Simulation summary

r²SCAN+rVV10 gives GeILa in P3̄m1 a crystallographic density Dx of 5.78 g/cm^3, a decomposition energy ΔEd (compound minus competing phases) of 9 meV per atom, a cohesive energy per atom of 4.54 eV atom⁻¹ and a density of states at the Fermi energy of 0.36 per eV per atom. r²SCAN predicts that CrB-type PtTh has a computed bandgap energy of 0.00 eV. Experiment gives it a band gap of 0 eV (B_f, a metal, no gap). r²SCAN predicts that Sb₂Se₃TeTl₂ in Cm has a net magnetization of 0.00 μB/atom. r²SCAN+D4 gives ClF₂NO₂ in P1 a net magnetization of 0.00 μB/atom. r²SCAN, of the electrons alone, at long wavelengths gives AlLa₂NO₃ in I4mm a RI of 2.328 and a refractive index anisotropy (Δn) of 0.008. r²SCAN, of the electrons alone predicts that zirconium chloride (ZrCl₄) in Imma has a refractive index anisotropy (Δn) of 0.230 and a RI of 1.820. GGA-PBEsol predicts that LiMg₂HgCd₂ intermetallic in Pmma has a computed bandgap energy of 0.00 eV. r²SCAN+rVV10 with independent particles and HSE06's gap gives cesium niobium sulfide (CsNbS₂) in P6₃/mmc a high-frequency dielectric constant ε∞ in the independent-particle approximation of 11.36, a spread of the absorption onset energy E_onset between polarisations of 0.20 eV, a theoretical maximum solar cell efficiency for a film 500 nm thick of 10.1 % and an absorption coefficient at 589 nm of 35.72 per μm. r²SCAN gives Na2Li4Br3Cl3 in P4mm an electronic contribution to the dielectric constant of 2.82, a lowest optical phonon frequency ω_opt(Γ) of -44 1/cm and a maximum zone-center phonon frequency with LO-TO splitting of 374 1/cm. r²SCAN+rVV10 gives Sb₂Se₅Sn₂ in C2/m an average volume per atom of 28.0 Å3/atom. an optimally tuned hybrid (PBE-based, with a spin-orbit correction) gives K₂S₂Se in Cmc2₁ a computed difference between the minimum direct gap and the fundamental gap with the optimally tuned hybrid functional of 0.00 eV. r²SCAN+rVV10 gives Br₃GeRb in Pna2₁ a crystallographic density Dx of 3.90 g/cm^3, a decomposition energy ΔEd (compound minus competing phases) of -5 meV per atom and a cohesive energy per atom of 3.05 eV atom⁻¹. r²SCAN, of the electrons alone, at long wavelengths predicts that BaN₆ in C2/m has a RI of 1.650 and a refractive index anisotropy (Δn) of 0.490. r²SCAN+rVV10 with independent particles and HSE06's gap, where absorption reaches 1 per μm predicts that α-NaS₂Sb (gap: HSE06, wavelength: 589, thickness: 500) (remark: 0.33 eV above the gap) has an absorption onset (α = 1 μm⁻¹) of 1.71 eV. rev-vdW-DF2 predicts that cesium indium titanium chloride (CsInTiCl₆) in F4̄3m has a formation energy of -1.66 eV atom⁻¹. r²SCAN+rVV10 gives cesium palladium fluoride (Cs₃PdF₅) in Pnma a formation energy of -2.51 eV atom⁻¹.